First-principles data

Formula & Case & Method & Remark & Result \\
\hline
non-crystalline In–Ga–Zn oxide with [In]:[Ga]:[Zn] = 1:2:1 & Ga atom (bonded to 4 O; 3.74 Å from the defect) at interstitial H (charge -1; as H on metal; nearest metals Zn at 1.6 Å, Ga at 1.8 Å, In at 3.1 Å, Ga at 3.2 Å and Ga at 3.2 Å) & LAK on r2SCAN geometries & such values missed their lab check; a learned potential made the glass; usually not the lowest form at this charge & ⁷¹Ga C_Q -17.8 MHz \\
non-crystalline In–Ga–Zn oxide with [In]:[Ga]:[Zn] = 1:1:2 & Ga atom (bonded to 4 O at 1.82 to 1.90 Å), quenched sample no. 2, free of defects & r2SCAN with semicore states & such values missed their lab check; a learned potential made the glass & ⁷¹Ga C_Q 25.0 MHz \\
non-crystalline In–Ga–Zn oxide with [In]:[Ga]:[Zn] = 1:3:2 & Ga atom (bonded to 4 O at 1.79 to 1.90 Å), quenched sample no. 7, free of defects & r2SCAN with semicore states & such values missed their lab check; a learned potential made the glass & ⁷¹Ga C_Q -21.3 MHz \\
amorphous In-Ga oxide (In:Ga = 1:1) & Ga atom (bonded to 4 O; 3.48 Å from the defect) at an O vacancy holding two H (charge +2; as one H on metal and a hydroxyl; the missing O was bonded to 1 In and 2 Ga; nearest metals In at 2.0 Å, Ga at 2.2 Å, Ga at 2.2 Å, Ga at 3.2 Å and In at 3.3 Å) & HSE06 on r2SCAN geometries & such values missed their lab check; a learned potential made the glass; the structure isn't a minimum in HSE06 & ⁷¹Ga C_Q -19.7 MHz \\
amorphous Ga$_2$O$_3$ & Ga atom (bonded to 6 O; 3.31 Å from the defect) at an O vacancy holding one H (charge -1; as H on metal; the missing O was bonded to 3 Ga; nearest metals Ga at 1.1 Å, Ga at 1.6 Å, Ga at 2.5 Å, Ga at 3.1 Å and Ga at 3.4 Å) & LAK on r2SCAN geometries & such values missed their lab check; a learned potential made the glass; metals trap two of the electrons, and in HSE06 such forms are almost never as stable as charge +1 & ⁷¹Ga C_Q 8.5 MHz \\
non-crystalline In-Ga oxide of metal composition In:Ga = 1:2 & Ga atom (bonded to 4 O; to 5 O without the defect; 1.79 Å from the defect) at an O vacancy (charge +2; the missing O was bonded to 1 In and 2 Ga; nearest metals Ga at 1.8 Å, Ga at 2.2 Å, In at 2.7 Å, Ga at 3.5 Å and Ga at 3.5 Å) & r²SCAN & such values missed their lab check; a learned potential made the glass; includes a lasting rearrangement of the glass & ⁷¹Ga C_Q 16.9 MHz; EFG tensor asymmetry 0.59 \\
non-crystalline In–Ga–Zn oxide with [In]:[Ga]:[Zn] = 2:1:2 & Ga atom (bonded to 4 O; 3.80 Å from the defect) at interstitial H (charge -1; as H on metal; nearest metals Zn at 1.6 Å, Zn at 1.7 Å, Ga at 2.8 Å, Zn at 3.3 Å and Ga at 3.3 Å) & r²SCAN & such values missed their lab check; a learned potential made the glass; usually not the lowest form at this charge & ⁷¹Ga C_Q -22.4 MHz; EFG tensor asymmetry 0.10 \\
amorphous In-Ga-Zn oxide (In:Ga:Zn = 2:1:1) & Ga atom (bonded to 4 O at 1.85 to 1.88 Å), defect-free, quenched sample 2 & LAK on r2SCAN geometries & such values missed their lab check; a learned potential made the glass & ⁷¹Ga C_Q 6.0 MHz \\
non-crystalline In–Ga–Zn oxide with [In]:[Ga]:[Zn] = 2:3:1 & Ga atom (bonded to 4 O; 3.59 Å from the defect) at interstitial H (charge -1; as H on metal; nearest metals Zn at 1.6 Å, Ga at 1.9 Å, Zn at 2.3 Å, Ga at 2.8 Å and Ga at 3.0 Å) & HSE06 on r2SCAN geometries & such values missed their lab check; a learned potential made the glass; usually not the lowest form at this charge & ⁷¹Ga C_Q 20.0 MHz \\
reduced-density amorphous InGaZnO$_4$ (ρ = 5.24 g cm⁻³) & Ga atom (bonded to 4 O; 3.18 Å from the defect) at interstitial H (charge +1; as a hydroxyl; nearest metals Zn at 2.4 Å, In at 2.6 Å, In at 2.9 Å, In at 3.1 Å and Ga at 3.2 Å) & r²SCAN & such values missed their lab check; a learned potential made the glass; the sign means little, as η is near 1 & ⁷¹Ga C_Q 13.8 MHz; EFG tensor asymmetry 0.95 \\
non-crystalline In–Ga–Zn oxide with [In]:[Ga]:[Zn] = 4:2:3 & Ga atom (bonded to 4 O; 3.39 Å from the defect) at an O vacancy holding two H (charge +2; as one H on metal and a hydroxyl; the missing O was bonded to 4 In; nearest metals In at 2.1 Å, In at 2.3 Å, In at 2.6 Å, In at 2.6 Å and In at 3.3 Å) & r²SCAN & such values missed their lab check; a learned potential made the glass & ⁷¹Ga C_Q 15.3 MHz; EFG tensor asymmetry 0.52 \\
non-crystalline Ga-Zn oxide of metal composition Ga:Zn = 5:1 & Ga atom (bonded to 5 O at 1.79 to 2.22 Å), quenched sample no. 1, free of defects & LAK on r2SCAN geometries & such values missed their lab check; a learned potential made the glass; the sign means little, as η is near 1 & ⁷¹Ga C_Q 24.7 MHz \\
non-crystalline Ga-Zn oxide of metal composition Ga:Zn = 2:1 & Ga atom (bonded to 4 O; 3.38 Å from the defect) at an O vacancy holding two H (charge 0; as two H on metals; the missing O was bonded to 3 Ga; nearest metals Ga at 1.6 Å, Ga at 2.2 Å, Ga at 3.1 Å, Zn at 3.2 Å and Ga at 3.3 Å) & LAK on r2SCAN geometries & such values missed their lab check; a learned potential made the glass & ⁷¹Ga C_Q -13.4 MHz \\
non-crystalline In–Ga–Zn oxide with [In]:[Ga]:[Zn] = 2:2:1 & Ga atom (bonded to 4 O; 2.39 Å from the defect) at interstitial H (charge -1; as H on metal; nearest metals Ga at 1.6 Å, Ga at 2.4 Å, Zn at 2.5 Å, Zn at 3.0 Å and In at 3.5 Å) & r²SCAN & such values missed their lab check; a learned potential made the glass; usually not the lowest form at this charge; includes a lasting rearrangement of the glass & ⁷¹Ga C_Q 26.7 MHz; EFG tensor asymmetry 0.81 \\
non-crystalline Ga-Zn oxide of metal composition Ga:Zn = 1:5 & Ga atom (bonded to 4 O at 1.83 to 1.89 Å) (the lower in coupling of 2 such), quenched sample no. 2, free of defects & r2SCAN with semicore states & such values missed their lab check; a learned potential made the glass; the sign means little, as η is near 1 & ⁷¹Ga C_Q -15.1 MHz \\
amorphous In-Ga-Zn oxide (In:Ga:Zn = 3:1:2) & Ga atom (bonded to 6 O; 3.53 Å from the defect) at interstitial H (charge -1; as H on metal; nearest metals Zn at 1.7 Å, Ga at 1.8 Å, In at 2.6 Å, Ga at 3.2 Å and Zn at 3.2 Å) & HSE06 on r2SCAN geometries & such values missed their lab check; a learned potential made the glass; usually not the lowest form at this charge; the sign means little, as η is near 1 & ⁷¹Ga C_Q 7.3 MHz \\